Simulation summary

According to PBEsol, GaAuMg [F-43m, No. 216] has a frequency of the lowest Γ-point optical mode (negative values denote imaginary frequencies) of 137.9 cm-1.